Calculated properties

Sc8Hf2Zr (P-1), (001) face, 13.7 Å thick
functional: GGA-PBEsol
work function φ: 3.15 eV

FrRuF6 (R-3m), (11-20) face, 8.1 Å thick
functional: HISS
maximum local spin moment: 1.963 μB

MgCuAgZn6 (Cm)
functional: MS-PBEl
remark: doubtful: it includes the strain energy of another functional's geometry
MgCu2Zn6–MgAg2Zn6 mixing energy (C2/m endmembers as reference): 5.982 meV atom⁻¹

Ti4GaAlN2 (P-6m2), neutral interstitial oxygen, relative to the pure elements, supercell of 32 atoms
functional: HSE
remark: doubtful: it includes the strain energy of another functional's geometry
E_f: -3.14 eV

zircon-type hafnium silicate, tungsten at the silicon position, on 1 of 8 sublattice sites
functional: MS0
calculated largest gap near EF: 3.270 eV
calculated gap between the highest occupied and lowest unoccupied levels: 1.059 eV
expt.: undoped HfSiO4 (amorphous): band gap 6.0 eV

SrMgCu10 (Pmmm), neutral copper vacancy (site 5 of 5), relative to the pure elements, supercell of 24 atoms
functional: r2SCAN+SOC
remark: doubtful: it includes the strain energy of another functional's geometry
E_f: 1.14 eV

MgTl2SiTe2Se2 (C2)
functional: HSEsol
remark: doubtful: it includes the strain energy of another functional's geometry
MgTl2SiTe4–MgTl2SiSe4 mixing energy (I-42m endmembers as reference): 6.199 meV atom⁻¹

Ac2S2Te (P-3m1), (11-20) face, 4.8 Å thick
functional: GGA-PBEsol
ionization energy: 4.65 eV

Ru3Co2 (P-3m1), (10-10) surface, 9.1 Å film
functional: GGA-PBEsol
surface energy per unit area: 2.96 J/m2

Mg3Hf2TiN6 (C2/m), neutral magnesium-on-hafnium antisite defect, relative to the pure elements, supercell of 36 atoms
functional: optB88-vdW
remark: doubtful: it includes the strain energy of another functional's geometry
E_f: 4.99 eV

ZrMoSi (Pnma), (100) face, 6.9 Å thick
functional: BLYP
calculated VBM–CBM gap: 0.00 eV

SrLaGa2 (P2_1/m), (010) face, 6.5 Å thick
functional: r2SCAN+SOC
work function φ: 2.87 eV